Computed values

With HSE06 on r²SCAN geometries, we obtain for a Zn atom (bonded to 4 O at 1.90 to 2.01 Å) in non-crystalline Ga-Zn oxide of metal composition Ga:Zn = 1:1 (defect-free, quenched sample 3) (remark: such values missed their lab check; a learned potential made the glass) a C_Q (e²qQ/h) of ⁶⁷Zn of 18.4 MHz.
With r²SCAN, we obtain for a Zn atom (bonded to 4 O; to 5 O without the defect; 3.22 Å from the defect) at an O vacancy (charge 0; the missing O was bonded to 1 Ga and 3 Zn; nearest metals Zn at 1.4 Å, Zn at 1.8 Å, Zn at 1.8 Å, Ga at 3.2 Å and Zn at 3.2 Å) in amorphous Ga-Zn oxide (Ga:Zn = 1:2) (remark: such values missed their lab check; a learned potential made the glass; includes a lasting rearrangement of the glass) a C_Q (e²qQ/h) of ⁶⁷Zn of 37.2 MHz and an EFG asymmetry parameter η of 0.42.